[r2SCANh] filled skutterudite Ru4LaP12: isotropic shear modulus = 115 GPa, Young's modulus (isotropic average) = 285 GPa, ν_iso = 0.238, C11 = 326 GPa, C12 = 109 GPa, C13 = 109 GPa
[B3LYP] Li2WO6Te [P21/c, No. 14]: calculated smallest valence-to-conduction band separation at the same k-point = 5.34 eV